Simulation summary

- interstitial O near the interface of amorphous HfO2 on amorphous Al2O3, 1.8 Å into the amorphous HfO2 from interface 1, bonded to 2 Al + 1 O at charge +2, bonded to 4 Al at charge -2: HSE (remark: one site in one model; a metastable level; not converged with the cell's size; its depth differs with its charge; this method missed its lab check) transition level above valence band of amorphous HfO2 (-1/-2) 1.26 eV, transition level below conduction band of amorphous HfO2 (-1/-2) 4.29 eV, transition level above valence band of amorphous Al2O3 (-1/-2) 1.40 eV, transition level below conduction band of amorphous Al2O3 (-1/-2) 4.03 eV
- an O vacancy near the interface of amorphous HfO2 on amorphous SiO2, 2.0 Å into the amorphous HfO2 from interface 1: HISS (remark: one site in one model; the same calculation in HSE06 missed its lab check) transition level above valence band of amorphous HfO2 (0/-1) 5.36 eV